DFT results

## ZrFe2CP (Cmcm)
DFT (r2SCAN) results
bulk elastic modulus: 169 GPa

## Ba2Ir2Sn (C2/c, No. 15)
DFT (r2SCAN) results
stiffness matrix element C46: 0.3 GPa

## TaCo2Rh (P4/mmm, No. 123)
DFT (r2SCAN) results
plasma frequency ω_p: 4.04 eV
RMS Fermi velocity: 3.40 ×10⁵ m/s
product of electrical resistivity ρ and carrier mean free path λ: 12.4 ×10⁻¹⁶ Ω m²
minimum unscreened plasma frequency: 3.84 eV
max. plasma freq.: 4.14 eV
electrical resistivity times electron mean free path (ρ·λ) for transport along the best axis: 11.6 ×10⁻¹⁶ Ω m²

## CaLa2Sb2 (P4/mbm, No. 127)
r²SCAN+rVV10 results
formation energy: -1.27 eV atom⁻¹

## YCuP (P-6m2, No. 187)
DFT (r2SCAN) results
Y 4d electron count per atom (filled states): 2.2
occupied Y 4d band center relative to the Fermi level: -2.86 eV
Cu 3d electron count per atom (filled states): 9.6
occupied Cu 3d band center relative to the Fermi level: -4.05 eV
P 3p electron count per atom (filled states): 4.1
occupied P 3p band center relative to the Fermi level: -4.14 eV

## NbWSe4 (P-6m2, No. 187)
r²SCAN+rVV10 results
shear modulus of elasticity: 30.5 GPa
Young modulus: 76.0 GPa
Poisson's ratio ν: 0.24
calculated density: 7.62 g/cm³
bulk modulus (K): 39.1 GPa
universal anisotropy index A^U: 4.6

## Cs2KCa2Br7 (I4/mmm, No. 139)
r²SCAN with spin–orbit coupling results
spin splitting of the valence band: 0.00 meV
VB spin-splitting coefficient α: 0.00 eV Å
spin splitting of the conduction band: 0.00 meV
conduction band spin splitting parameter α_c: 0.00 eV Å

## CsNaGa2Cl8 (R-3)
r²SCAN+rVV10 results
in-plane electron effective mass m*_ab: 0.58 m0
electron effective mass along the c axis: 0.69 m0